Formula & Symmetry & Functional & Wavenumber of the lowest-lying optical phonon at the Brillouin zone centre (negative if imaginary) [1/cm] \\
\hline
hexagonal tantalum molybdenum nitride TaMoN₂ & P6̄m2, no. 187 & PET-OMAD-S (machine-learned potential) & 154.6 \\